First-principles data

| compound | space group | method | result |
|---|---|---|---|
| HfCuGa | P63/mmc | PBEsol, harmonic | lowest optical phonon at Γ (negative if imaginary) by PBEsol -106 cm⁻¹; highest phonon at Γ without the LO shift by PBEsol 259 cm⁻¹; lowest phonon among the waves that double the cell (negative if imaginary) by PBEsol -58 cm⁻¹; most imaginary phonon (negative, or 0 if there is none) by PBEsol -106 cm⁻¹; top of the phonon spectrum by PBEsol 268 cm⁻¹ |
| Ba2InTaO6 | Fm-3m | r2SCAN+rVV10 | net moment 0.0 μB per atom |